First-principles data

According to PBE0-1/3, monoclinic BaPd2S4 (space group P2_1/m, #11) (biaxial ε_∥ = -1.6%, (001) plane) has a calculated minimum direct band gap of 3.097 eV. At the r²SCAN level, Nb4CoPtAl6 (space group P-3m1) (-2.4% biaxial strain in the (0001) plane) shows an ε_zz (z normal to the (0001) plane) of 1.723 %.